DFT results

## C7H7NO3Se in P-1
rVV10 results
remark: without LO-TO splitting
maximum zone-center phonon frequency (no LO-TO splitting): 3144 cm⁻¹

## SnPt3S4Se4 in P3m1
GFN1-xTB (tight binding) results
remark: without LO-TO splitting
maximum zone-center phonon frequency (no LO-TO splitting): 310 cm⁻¹

## PdTi2Te4 in C2/m
PET-OMat-S (machine-learned potential) results
remark: without LO-TO splitting
maximum zone-center phonon frequency (no LO-TO splitting): 253 cm⁻¹

## Zr4O2SbS in P-6m2
SevenNet-l3i5 (machine-learned potential) results
remark: doubtful: it relaxed to a cell whose proportions differ from the given one's by over 8%; without LO-TO splitting
maximum zone-center phonon frequency (no LO-TO splitting): 404 cm⁻¹

## Ca8Te3SeF8 in C2/m
SevenNet-0 (machine-learned potential) results
remark: without LO-TO splitting
maximum zone-center phonon frequency (no LO-TO splitting): 306 cm⁻¹

## ordered Cd0.2Hg0.4Zn0.4Te in R3m
PBEsol results
remark: without LO-TO splitting
maximum zone-center phonon frequency (no LO-TO splitting): 182 cm⁻¹

## CoPtPd5 in R3m
MACE-MPA-0 (machine-learned potential) results
remark: without LO-TO splitting
maximum zone-center phonon frequency (no LO-TO splitting): 234 cm⁻¹

## CsRbPtH4 in I-4m2
PET-OMat-S (machine-learned potential) results
remark: without LO-TO splitting
maximum zone-center phonon frequency (no LO-TO splitting): 2017 cm⁻¹

## ordered Hf0.5Ti0.5PdGe2 in P4mm
HSE06 results
remark: without LO-TO splitting
maximum zone-center phonon frequency (no LO-TO splitting): 242 cm⁻¹

## BaAgCuPb2 in P4/nmm
PBEsol results
remark: without LO-TO splitting
maximum zone-center phonon frequency (no LO-TO splitting): 159 cm⁻¹

## CaP2O4 in I4/mmm
PBEsol results
remark: without LO-TO splitting
maximum zone-center phonon frequency (no LO-TO splitting): 1001 cm⁻¹

## Fe5Co2Pd in I-4m2
MACE-MPA-0 (machine-learned potential) results
remark: without LO-TO splitting
maximum zone-center phonon frequency (no LO-TO splitting): 257 cm⁻¹